Relaxed structures from a DFT study of the gas-phase ligand exchange MoO2(acac)2 + SiH3N(CH3)2 → MoO2(N(CH3)2)(acac) + SiH3OC(CH3)(CHC(CH3)(O)); acac: acetylacetonate

They can include metastable forms and fragments. Learned potentials proposed many of the starting structures.

An intermediate (12 C, 23 H, 1 Mo, 1 N, 6 O and 1 Si atoms, singlet), relaxed in ωB97X-D3(BJ):
44
pbc="F F F"
Mo -0.574 1.035 -1.633
C 1.579 -2.823 -1.423
H 1.017 -3.09 -0.513
H 2.622 -3.149 -1.323
H 1.1 -3.339 -2.268
C 1.452 -1.338 -1.609
O 0.292 -0.906 -1.872
C 2.583 -0.497 -1.518
H 3.563 -0.946 -1.365
C 2.499 0.872 -1.745
C 3.737 1.717 -1.875
H 3.776 2.126 -2.897
H 3.671 2.572 -1.186
H 4.652 1.144 -1.679
O 1.397 1.522 -1.878
C -0.477 -0.954 4.662
H -0.179 -2.012 4.728
H 0.195 -0.343 5.278
H -1.504 -0.882 5.052
C -0.479 -0.539 3.213
O -1.204 -1.265 2.456
C 0.291 0.57 2.816
H 0.784 1.127 3.612
C 0.566 0.975 1.497
C 1.471 2.161 1.281
H 1.025 2.83 0.532
H 1.657 2.712 2.212
H 2.434 1.801 0.886
O 0.143 0.357 0.466
O -1.089 1.196 -3.212
O -0.987 2.477 -0.891
C -3.452 0.836 -0.949
H -3.27 1.635 -0.223
H -3.647 1.283 -1.937
H -4.336 0.258 -0.635
N -2.28 -0.07 -1.007
C -2.611 -1.185 -1.917
H -2.819 -0.806 -2.93
H -1.776 -1.891 -1.963
H -3.501 -1.708 -1.533
Si -1.904 -0.779 0.798
H -3.239 -1.442 0.969
H -2.118 0.594 1.342
H -1.059 -1.834 0.184

An intermediate (12 C, 23 H, 1 Mo, 1 N, 6 O and 1 Si atoms, singlet), relaxed in ωB97X-V:
44
pbc="F F F"
Mo -0.568 1.039 -1.643
C 1.59 -2.828 -1.426
H 1.034 -3.098 -0.512
H 2.635 -3.157 -1.335
H 1.103 -3.341 -2.27
C 1.465 -1.342 -1.607
O 0.3 -0.905 -1.849
C 2.6 -0.502 -1.534
H 3.584 -0.952 -1.397
C 2.511 0.869 -1.757
C 3.745 1.719 -1.898
H 3.766 2.14 -2.917
H 3.688 2.567 -1.198
H 4.666 1.147 -1.722
O 1.405 1.518 -1.875
C -0.472 -0.965 4.671
H -0.173 -2.024 4.726
H 0.205 -0.359 5.289
H -1.498 -0.897 5.068
C -0.482 -0.539 3.224
O -1.224 -1.256 2.472
C 0.296 0.565 2.829
H 0.799 1.111 3.629
C 0.565 0.99 1.511
C 1.465 2.184 1.31
H 1.007 2.869 0.581
H 1.662 2.716 2.251
H 2.426 1.836 0.894
O 0.138 0.387 0.473
O -1.073 1.18 -3.226
O -0.989 2.488 -0.919
C -3.461 0.835 -0.966
H -3.288 1.642 -0.243
H -3.655 1.276 -1.958
H -4.348 0.257 -0.653
N -2.285 -0.07 -1.011
C -2.614 -1.19 -1.921
H -2.817 -0.815 -2.939
H -1.781 -1.902 -1.961
H -3.51 -1.71 -1.541
Si -1.932 -0.788 0.817
H -3.266 -1.454 0.979
H -2.146 0.593 1.35
H -1.071 -1.835 0.203
